Computed values

Within LDA, a neutral Si vacancy (site 1 of 2) in GeSi2N4 (space group Cc) (28-atom cell) is found to have a net spin magnetic moment per cell of 4 Bohr magnetons and a largest atomic spin magnetic moment of 0.639 Bohr magnetons.

Within LDA, a neutral arsenic-on-gallium antisite (site 2 of 2) in GaAlAs$_2$ (space group R3m) (cell size N$_{atoms}$ = 32) is found to have a net spin magnetic moment per cell of 0.000 Bohr magnetons and a largest atomic spin magnetic moment of 0.000 Bohr magnetons.

Within PBEsol, a neutral Si vacancy in LiBSiO4 (space group I-4) (35-atom cell) is found to have a net spin magnetic moment per cell of 4 Bohr magnetons and a largest atomic spin magnetic moment of 0.656 Bohr magnetons.

Within r²SCAN, a Cd substitutional on Al in ordered Al0.5In0.5GaO3 (space group #146) (1 of 4 replaced) is found to have a net spin magnetic moment per cell of 1 Bohr magnetons and a largest atomic spin magnetic moment of 0.132 Bohr magnetons.

Within LDA, a neutral chlorine interstitial in Mg$_3$FCl$_5$ (space group P3m1) (cell size N$_{atoms}$ = 36) is found to have a net spin magnetic moment per cell of 1 Bohr magnetons and a largest atomic spin magnetic moment of 0.488 Bohr magnetons.

A neutral barium monovacancy in BaAu$_2$O$_4$ (space group I4$_1$/a) (cell size N$_{atoms}$ = 28) was studied in PBE+D3, where its net spin magnetic moment per cell equals 0.000 Bohr magnetons and its largest atomic spin magnetic moment equals 0.000 Bohr magnetons.

Within r2SCAN+rVV10, N substituting for O in ZnCr2O4 (space group I41/amd) (1 in 16) is found to have a net spin magnetic moment per cell of 1 Bohr magnetons and a largest atomic spin magnetic moment of 2.404 Bohr magnetons.

A selenium atom occupying a nitrogen lattice site (next to 3 Ge) in Ge$_3$Si$_3$N$_8$ (space group R3) (1-in-16 replacement) was studied in PBEsol (remark: doubtful), where its net spin magnetic moment per cell equals 0.408 Bohr magnetons and its largest atomic spin magnetic moment equals 0.031 Bohr magnetons.

A neutral molybdenum monovacancy in 2H-molybdenum disulfide (cell size N$_{atoms}$ = 24) was studied in vdW-DF-cx (remark: doubtful: the moment doesn't fit the electron count, so bands are partly filled on this k-mesh), where its net spin magnetic moment per cell equals 1.872 Bohr magnetons and its largest atomic spin magnetic moment equals 0.257 Bohr magnetons.

A phosphorus atom occupying a sulfur lattice site (site 5 of 5) in Hf$_3$S$_5$Se (space group P3m1) (1-in-20 replacement) was studied in vdW-DF-cx (remark: doubtful), where its net spin magnetic moment per cell equals 0.289 Bohr magnetons and its largest atomic spin magnetic moment equals 0.081 Bohr magnetons.

A neutral phosphorus monovacancy in Al$_5$PAs$_4$ (space group R3m) (cell size N$_{atoms}$ = 40) was studied in PBEsol (remark: doubtful: the moment doesn't fit the electron count, so bands are partly filled on this k-mesh), where its net spin magnetic moment per cell equals 0.778 Bohr magnetons and its largest atomic spin magnetic moment equals 0.049 Bohr magnetons.

A magnesium atom occupying an indium lattice site in ScInN$_2$ (space group R$\bar{3}$m) (+1.6% biaxial strain in the (0001) plane (cubic {111}), 1 in 7 substituted) was studied in r²SCAN (remark: doubtful), where its net spin magnetic moment per cell equals 0.038 Bohr magnetons and its largest atomic spin magnetic moment equals 0.003 Bohr magnetons.

Within LDA, Ge substituting for Sb in BiSbSe3 (space group R3m) (1 in 7) (remark: doubtful) is found to have a net spin magnetic moment per cell of 0.029 Bohr magnetons and a largest atomic spin magnetic moment of 0.002 Bohr magnetons.

A neutral Zr vacancy (site 2 of 2) in Zr2HfSiO8 (space group Cmm2) (24-atom cell) was studied in PBE, where its net spin magnetic moment per cell equals 3.969 Bohr magnetons and its largest atomic spin magnetic moment equals 0.636 Bohr magnetons.

P_Te (site 1 of 2) in Cd3SSeTe (space group P3m1) (16.7% P-doped) was studied in PBE (remark: doubtful), where its net spin magnetic moment per cell equals 0.000 Bohr magnetons and its largest atomic spin magnetic moment equals 0.000 Bohr magnetons.

A neutral phosphorus-on-aluminum antisite (next to 4 P) in Al$_4$P$_3$As (space group P$\bar{4}$m2) (biaxially strained by +1.5% in the (001) plane, cell of 32 atoms) was studied in r²SCAN (remark: doubtful), where its net spin magnetic moment per cell equals 0.222 Bohr magnetons and its largest atomic spin magnetic moment equals 0.027 Bohr magnetons.

Within PBEsol, a manganese atom occupying a zinc lattice site (site 1 of 4) in MgZn$_2$O$_3$ (space group P3m1) (1-in-12 replacement) is found to have a net spin magnetic moment per cell of 4.997 Bohr magnetons and a largest atomic spin magnetic moment of 4.273 Bohr magnetons.

A neutral nitrogen monovacancy in AlBN$_2$ (space group P$\bar{4}$m2) (cell size N$_{atoms}$ = 32) was studied in PBEsol, where its net spin magnetic moment per cell equals 0.986 Bohr magnetons and its largest atomic spin magnetic moment equals 0.054 Bohr magnetons.

Within PBE+D3(BJ), In substituting for Mo (next to 6 Se) in Mo2Se3Te (space group P3m1) (1 in 8) (remark: doubtful: the moment doesn't fit the electron count, so bands are partly filled on this k-mesh) is found to have a net spin magnetic moment per cell of 0.643 Bohr magnetons and a largest atomic spin magnetic moment of 0.124 Bohr magnetons.

Within PBEsol, a neutral phosphorus monovacancy (site 3 of 6) in In$_3$GaAl$_2$P$_6$ (space group P3m1) (cell size N$_{atoms}$ = 36) (remark: doubtful: the moment doesn't fit the electron count, so bands are partly filled on this k-mesh) is found to have a net spin magnetic moment per cell of 0.501 Bohr magnetons and a largest atomic spin magnetic moment of 0.052 Bohr magnetons.

A zinc atom occupying an iron lattice site in Bi$_2$FeAlO$_6$ (space group R3) (1-in-4 replacement) was studied in PBEsol+U (remark: not the ground state), where its net spin magnetic moment per cell equals 14.01 Bohr magnetons and its largest atomic spin magnetic moment equals 4.101 Bohr magnetons.

A phosphorus atom occupying a sulfur lattice site in β-sodium disulfide (1-in-16 replacement) was studied in PBE, where its net spin magnetic moment per cell equals 1 Bohr magnetons and its largest atomic spin magnetic moment equals 0.224 Bohr magnetons.

Within rev-vdW-DF2, a neutral tungsten monovacancy in WMoSe$_4$ (space group P$\bar{6}$m2) (cell size N$_{atoms}$ = 24) (remark: doubtful: the moment doesn't fit the electron count, so bands are partly filled on this k-mesh) is found to have a net spin magnetic moment per cell of 0.748 Bohr magnetons and a largest atomic spin magnetic moment of 0.102 Bohr magnetons.

Within PBE+D3(BJ), a neutral S-on-W antisite (site 2 of 3) in W3MoS2Se6 (space group P3m1) (36-atom cell) (remark: doubtful) is found to have a net spin magnetic moment per cell of 0.132 Bohr magnetons and a largest atomic spin magnetic moment of 0.036 Bohr magnetons.